With r²SCAN, we obtain for RhCu3Al4 (P4/mmm, No. 123) a permittivity at 633 nm (ε1) of -11 and a permittivity at 633 nm (ε2) of 25.
With r²SCAN, we obtain for RhZn3 (I4/mmm, No. 139) a permittivity at 633 nm (ε1) of -2.9 and a permittivity at 633 nm (ε2) of 15.
With r²SCAN, we obtain for Mg2Ag2Au5 (P-1, No. 2) a permittivity at 633 nm (ε1) of -16 and a permittivity at 633 nm (ε2) of 7.2.
With r²SCAN, we obtain for Hf2RhCu (P4/mmm, No. 123) a permittivity at 633 nm (ε1) of -5.6 and a permittivity at 633 nm (ε2) of 13.
Calculations on Sc2ZrAu4Zn2 (Amm2, No. 38) with r²SCAN yield a permittivity at 633 nm (ε1) of -2.3 and a permittivity at 633 nm (ε2) of 24.
Calculations on AgGa2Al9 (P4/mmm, No. 123) with r²SCAN yield a permittivity at 633 nm (ε1) of -51 and a permittivity at 633 nm (ε2) of 17.
Calculations on SrSbS3 (Pnma, No. 62) with r²SCAN yield a permittivity at 633 nm (ε1) of 5.5 and a permittivity at 633 nm (ε2) of 7.6.
With r²SCAN, we obtain for CaNiCu (Cm, No. 8) a permittivity at 633 nm (ε1) of -5.1 and a permittivity at 633 nm (ε2) of 14.
With r²SCAN, we obtain for TiNi9Al2 (P4/mmm) a permittivity at 633 nm (ε1) of -12 and a permittivity at 633 nm (ε2) of 33.
With r²SCAN, we obtain for Pd8SiSb2 (C2/m, No. 12) a permittivity at 633 nm (ε1) of -5.3 and a permittivity at 633 nm (ε2) of 16.
Calculations on Mg4PdAl (I422, No. 97) with r²SCAN yield a permittivity at 633 nm (ε1) of -19 and a permittivity at 633 nm (ε2) of 16.
With r²SCAN, we obtain for WNi2 (Immm) a permittivity at 633 nm (ε1) of 6.0 and a permittivity at 633 nm (ε2) of 31.
Calculations on Ti6Ga2C (Fm-3m, No. 225) with r²SCAN yield a permittivity at 633 nm (ε1) of 4.3 and a permittivity at 633 nm (ε2) of 22.
With r²SCAN, we obtain for cobalt disulfide (CoS2) (Pa-3, No. 205) a permittivity at 633 nm (ε1) of 13 and a permittivity at 633 nm (ε2) of 6.6.
Calculations on Sc6As2PS3 (C2/m, No. 12) with r²SCAN yield a permittivity at 633 nm (ε1) of 5.1 and a permittivity at 633 nm (ε2) of 4.8.
Calculations on Cu2ScTe3 (P21/m) with r²SCAN+rVV10 yield a permittivity at 633 nm (ε1) of 8.6 and a permittivity at 633 nm (ε2) of 3.2.